With HSE06, we obtain for Ge on Al's site next to Sc on Al's site in wurtzite AlN (P63mc) (charge 0, spin 1/2, about C1 symmetry, nucleus: N with 2 Al at 1.84 to 1.86 Å, 1 Ge at 1.89 Å and 1 Sc at 2.08 Å, 1.89 Å from the atom with the most spin) (remark: this charge is never the stable one) an isotropic ¹⁴N hyperfine coupling a of 35.8 MHz, an axial ¹⁴N hyperfine coupling b (A∥ = a + 2b) of 5.14 MHz, a net spin on the atom (in its Voronoi cell) of 0.107 electrons, a net s spin on the atom (in its PAW sphere) of 0.012 electrons and a net p spin on the atom (in its PAW sphere) of 0.062 electrons.